Computed values

r2SCAN run on CdZn7SeTe7 [Pm] finished: calculated widest gap near the Fermi level = 1.252 eV, calculated gap between filled and empty levels = 1.252 eV
r2SCAN run on (010)-oriented copper indium sulfide surface [Pna21, orthorhombic], slab thickness = 11.6 Å finished: ionization potential = 5.19 eV [lab value: CuInS2 (I-42d): ionisation energy = 5.05 eV]